First-principles data

With a collision-limit estimate on r²SCAN-D4//PBE0-D3(BJ) with Lindemann falloff, we obtain for the gas-phase reaction WO2Cl2 → WO2Cl + Cl (remark: not checked against measurements) a common logarithm of an upper bound to k in s⁻¹ at 300 °C, N2 bath gas at 100 Pa of -25.0.
With PBEsol + Boltzmann transport with a constant mean free path, we obtain for LuOs2 intermetallic (space group P63/mmc) (cell and coordinates from the r²SCAN meta-GGA) (remark: not checked against measurements) a transverse ordinary magnetoresistance Δρ/ρ0 (three-axis mean, B × mean free path = 100 T·nm) of 1.8 %, a transverse ordinary magnetoresistance Δρ/ρ0 (three-axis mean, B × mean free path = 1000 T·nm) of 47 %, an orbital magnetoresistance with field parallel to current (average of three axes, B times mean free path = 100 T nm) of 0.74 % and an orbital magnetoresistance with field parallel to current (average of three axes, B times mean free path = 1000 T nm) of 16 %.
Calculations on the etch step (*O)TiF3 + HF(g) → *OH + TiF4(g) (HF breaking the last Ti-O back bond; once the site has reacted with 2 HF; Ti in place of the reacting Si atom; the site also has a dative bond to *OH) on OH-terminated SiO2(101) (α-cristobalite, single silanols, 4.9 OH nm⁻²) (cell area 1.63 nm²) with r²SCAN+rVV10 (remark: this method missed its lab check on barriers; a higher saddle may lie on the way) yield an activation energy from the adsorbed state of 0.88 eV, a ΔETS vs. isolated reactants of 0.30 eV and a backward activation energy Ea,b (adsorbed products as reference) of 0.51 eV.
With ωB97X-D3(BJ), we obtain for gaseous CoCp(CNMe)⁺ (quartet, cation of: (cyclopentadienyl)(methyl isocyanide)cobalt) a charge on the Co atom from Hirshfeld population analysis (HPA) of 0.43 e, a cyclopentadienyl Hirshfeld charge q(Cp) of 0.19 e, a Hirshfeld charge on the methyl isocyanide ligand of 0.38 e, a Co Hirshfeld spin population of 2.56, a Hirshfeld spin population on the Cp ligand of 0.39 and a Hirshfeld spin population on the methyl isocyanide ligand of 0.05.
Calculations on gaseous SeH(CF3) (name: hydrido(trifluoromethyl)selenium) with PBE0-D3(BJ)//ωB97X-D3(BJ) yield a vertical ionisation energy (VIE) of 10.14 eV.
With rev-vdW-DF2, we obtain for an ordered monolayer of the carboxylic acid C13H26O2 (R-COOH → RCOO* + ½ H2, R = dodecyl) on clean Cu(111) (5.21 molecules per square nanometre, with 2 in the computational cell) (remark: this kind of calculation missed its lab check; such changes were mostly too negative) a change in work function after coating (Δφ) of -1.05 eV.
Calculations on an O atom (bonded to 4 In; to 3 In and 1 Zn without the defect; 2.81 Å from the defect) at interstitial H (charge -1; as a hydroxyl; nearest metals Zn at 2.3 Å, In at 2.6 Å, Zn at 2.9 Å, In at 2.9 Å and Ga at 2.9 Å) in low-density amorphous InGaZnO4 (5.53 g/cm³) with HSE06 on r²SCAN geometries (remark: such values missed their lab check; a learned potential made the glass; metals trap two of the electrons, and in HSE06 such forms are almost never as stable as charge +1) yield a ¹⁷O quadrupolar coupling constant C_Q of 2.43 MHz.
Calculations on ScCu2 intermetallic (space group I4/mmm) with LAK (remark: not checked against measurements) yield a resistivity–mean free path product for transport along a, constant-λ approximation of 13.4 ×10⁻¹⁶ Ω m², a ρλ along the c axis at constant λ of 16.5 ×10⁻¹⁶ Ω m² and a ρλ averaged over directions at constant λ of 14.3 ×10⁻¹⁶ Ω m².
Calculations on Al(CH3)2Br on the Al-terminated (110) surface of Al3Ta with rev-vdW-DF2 (remark: this method missed its lab check on binding energies) yield a harmonic-oscillator adsorption free energy at 10 Pa, 200 °C of -0.16 eV, a harmonic-oscillator adsorption free energy at 10 Pa, 300 °C of 0.13 eV and a harmonic-oscillator adsorption free energy at 10 Pa, 400 °C of 0.41 eV.
With HSE06, we obtain for hydrogen interstitial (H_i) in amorphous In2O3 (mean over 18 sites with 3 In around the hydroxyl's O, Fermi level at the conduction band minimum, against ½H2) (remark: a learned potential made the glass; not checked against measurements) a defect formation energy, q = +1 of -1.37 eV.
With r²SCAN with HSE06 band edges, we obtain for a Ni interstitial in tetragonal barium titanate (best-case growth conditions for incorporation, μ_Ni = 0 eV with the elemental standard state as zero) (remark: the perfect host is probably unstable at 0 K; not converged with the cell's size; a lower state may be missing; not checked against measurements) a formation energy in the +4 charge state with the Fermi level at the valence band maximum of -3.59 eV.
Calculations on AlCl* and CH3CH(CH2)CH3* formation from Al(CH3CH(CH2)CH3)Cl* on the NiAl(110) surface terminated by aluminum and nickel with harmonic transition-state theory on RPBE//rev-vdW-DF2 yield a log10(kf/s⁻¹) at 200 °C of 2.4, a log10(kf/s⁻¹) at 300 °C of 4.1, a log10(kf/s⁻¹) at 400 °C of 5.3 and a log10 of the reverse reaction rate per site in s⁻¹ at unit coverages and 300 °C of 9.6.
Calculations on the etch step (*Si)GeHF2 + HF(g) + H2O(g) → *SiH + GeHF3(g) + H2O(g) (HF breaking the last Ge-Si back bond, with H2O as the proton's relay) on H-terminated Si(111) (one H per surface Si atom) (cell area 1.15 nm²) with r²SCAN+rVV10 yield a r(Si–H) (newly formed bond, product) of 1.49 angstrom.
Calculations on BH(NCO)⁻ formation by electron attachment to gas-phase BH2(NCO) with loss of a neutral hydrogen atom with r²SCAN-D4//ωB97X-D3(BJ) (remark: not checked against measurements; a ground state's spin is unsure) yield a 0 K thermochemical limit for the reaction of 3.69 eV.
With optB88-vdW//rev-vdW-DF2, we obtain for the reaction CH2CH* + O* → C2H2* + OH* on the Ni(111) surface (remark: the same calculation in rev-vdW-DF2 missed its lab check) an ETS − EIS, with the reactants adsorbed separately as the initial state of 1.08 eV.
With LAK on r²SCAN geometries, we obtain for a Ga atom (neighbours O at 1.85, 1.89, 1.92 and 2.24 Å; H at 1.65 Å; nearest metal Ga at 2.88 Å; 1.65 Å from the defect) at an O vacancy holding one H (charge 0; as H on metal; the missing O was bonded to 3 Ga; nearest metals Ga at 1.7 Å, Ga at 1.7 Å, Ga at 2.0 Å, Ga at 3.3 Å and Zn at 3.4 Å) in amorphous Ga-Zn mixed oxide with a molar Ga-to-Zn ratio of 2:1 (remark: a learned potential made the glass; this form is never the stable one in HSE06) a local s spin magnetization inside the PAW sphere of 0.022 electrons, a np↑ − np↓ within the atomic PAW sphere of 0.025 electrons and a nd↑ − nd↓ in the atom's PAW sphere of 0.006 electrons.
Calculations on the reaction Mo(NH)Br* + H* → Mo(NH)* + HBr* on Mo/N-terminated β-Mo2N(001) with RPBE//rev-vdW-DF2 (remark: probably too high; only an estimate, as no saddle converged) yield an ETS − EIS, with the reactants adsorbed separately as the initial state of 2.82 eV.
With HSE06, we obtain for a Mo interstitial in In4AsP3 (space group P-43m) (ordered phase of the alloy) (remark: a lower state may be missing; a charge may not be stable; this method missed its lab check on levels) an emission linewidth at 300 K for hole capture by the +1 charge state of 0.23 eV.
Calculations on H bound to the W vacancy in ditungsten carbide (space group P-31m) (H with 3 W and 1 C neighbors) with r2SCAN (remark: rough, from a coarse k-mesh) yield a relaxation volume of -2.9 Å³.
Calculations on gaseous WHCl(CO)5 with ωB97X-D3(BJ) yield a dipole moment of 2.42 D.
With r²SCAN-D4//rev-vdW-DF2, we obtain for gaseous CuC11H23N2O in the saturated vapor over solid Cu2(C11H23N2O)2 (C11H23N2O has SMILES CC(C)N=C([N-]C(C)C)OC(C)(C)C) (orthorhombic molecular crystal in Pbca with 4 formula units in the unit cell) (remark: the same calculation in rev-vdW-DF2 missed its lab check on differences between like compounds; melting and decomposition are ignored; this method overstates metal-organics' vapor pressures, on average over tenfold) a mole fraction at the temperature giving a vapor pressure of 1 Torr of 1.5e-23.
Calculations on cyclo[CH(SiH3)CHCHCHCH]* -> (Cp)* + SiH3* on Co/Si-terminated CoSi2(110) with rev-vdW-DF2 (remark: it probably has a faster way to split) yield a Si–C distance in the transition state, breaking bond of 2.29 angstrom, a magnitude of the imaginary frequency at the transition state in the rigid-slab approximation of 334 cm-1, a q_ads(TS), net Bader charge of -1.81 e and a ΔZPE‡ (forward) of -0.09 eV.
Calculations on an In atom (bonded to 5 O at 2.04 to 2.26 Å) in amorphous 1:1:4 indium-gallium-zinc oxide (quenched, defect-free, sample ID 2) with LAK on r²SCAN geometries (remark: such values missed their lab check, which had only other elements; a learned potential made the glass) yield a ¹¹⁵In quadrupolar coupling constant C_Q of -257 MHz.
With RPBE//rev-vdW-DF2, we obtain for HCO* dissociation to CH* + O* over the hexagonal MoSi2(10-11) surface with Si termination a forward barrier Ea,fwd, referenced to the adsorbed reactant of 0.48 eV.